DFT results

| Compound | Symmetry | System | Method | Remark | Result |
|---|---|---|---|---|---|
| Heusler Fe2MnSi | - | As substituting for Fe, 1 in 16 | r2SCAN | doubtful: the cells may be in different spin or electronic states, so their differences needn't come from the stated change | substitution energy 1.8 eV |
| Ca3Se4Sn | P4/mmm | (110) surface, 14.7 Å film | HSE03 | - | calculated E_gap 1.0 eV |
| PtS6Sn2 | - | neutral missing S atom (next to 1 Pt and 2 Sn) in a sheet, 27-atom cell, from the pure elements | r2SCAN | - | ΔE_f 2.1 eV |
| Cu5Pt7 | C2 | Ga substituting for Pt (site 3 of 5), 1 in 21 | HSE06 | doubtful: it includes the strain energy of another functional's geometry | substitution energy -1.6 eV |
| Co2La2Mg | P4/mbm | - | PET-OMat-S (machine-learned potential) | - | minimum optical phonon frequency ω_min at the Γ point (imaginary modes negative) 41.73 cm^-1 |
| TlTaSe3 | Pnma | (010) surface, 3.6 Å film | HSE06 | - | VBM depth below vacuum 6.5 eV |
| F6HgKLi | P312 | - | mBEEF | doubtful: it includes the strain energy of another functional's geometry | formation energy from the elements -1.9 eV per atom |
| Mg6PtIn2 | P31m | Zn substituting for Pt, 1 in 6 | PBEsol | - | electronic DOS in a window of about ±0.4 eV centered on the Fermi energy 0.363 states/eV per atom |
| AgAs2Ce | P4/nmm | (100) surface, 4.0 Å film | optPBE-vdW | - | electronic DOS in a window of about ±0.2 eV centered on the Fermi energy 1.468 states/eV per atom; near-E_F spin polarization 88.35 %; maximum local spin moment 0.634 Bohr magnetons |
| Y8Ni | P-62m | - | PET-OMat-S (machine-learned potential) | - | C44 23.52 GPa; Voigt-Reuss-Hill Poisson ratio ν_VRH 0.277 |
| Sr6MgAg | I4/mmm | (100) surface, 14.3 Å film | r2SCAN | - | work function Φ 2.7 eV |
| As3MoNb | Cm | - | HSE06 | - | electronic DOS in a window of about ±0.4 eV centered on the Fermi energy 0.339 states/eV per atom |
| Al3Fe6HfZr2 | Immm | - | PBEsol+DMFT | - | calculated E_gap 0.0 eV |
| FeIn7Pt4 | Fd-3m | far pair | PET-OMat-S (machine-learned potential) | - | defect–defect interaction energy (negative if attractive) 0.413 eV |
| MnP-type PdSi | Pnma | Co substituting for Pd, 1 in 16 | PBEsol | - | substitution energy 0.1 eV |
| CuMg3Y3Zn2 | P-62m | (10-10) surface, 6.4 Å film | PBEsol | - | work function Φ 3.1 eV |
| TiRu2Si | Fm-3m | - | MS-PBEl | - | cell volume per atom 13 A^3/atom |
| PtRh | I41/amd | (110) surface, 6.8 Å film | PBEsol | - | surface energy σ 2.6 J m-2 |
| Co2Fe2NiPt | P-3m1 | (11-20) surface, 8.1 Å film | HSE06 | doubtful: the cells may be in different spin or electronic states, so their differences needn't come from the stated change | magnetic moment 1.9 μ_B/atom |
| CaCl6SbTl | P312 | (11-20) surface, 10.5 Å film | HSE06 | - | electron affinity χ 3.3 eV |
| Cd2HgSe3 | P21 | neutral antisite Cd on the Hg sublattice, 24-atom cell, from the pure elements | GAM | doubtful: it includes the strain energy of another functional's geometry | ΔE_f -1.0 eV |
| ordered SnS1.2Se0.8 | P3m1 | neutral missing Sn atom (site 2 of 5), 45-atom cell, from the pure elements | PET-MAD-S 1.6+D3(BJ) (machine-learned potential) | - | ΔE_f 2.9 eV |
| C2Sb2Ti3V | P3m1 | - | PBEsol | - | cell volume per atom 14 A^3/atom |
| Bi2Pd | Fm-3m | (110) surface, 9.5 Å film | MGGAC | - | work function Φ 4.3 eV |